DFT results

Crystal	Space group	Theory	Result
rhombohedral Mg1 Pt1 Sr2	R3m	r2SCAN+rVV10	5d orbital population per Pt atom (occupied states) 9.6; DOS-weighted average of E − EF over occupied Pt 5d states -3.11 eV
cubic perovskite LaNiO3	-	r2SCAN+U	2p orbital population per O atom (occupied states) 4.9; DOS-weighted average of E − EF over occupied O 2p states -3.07 eV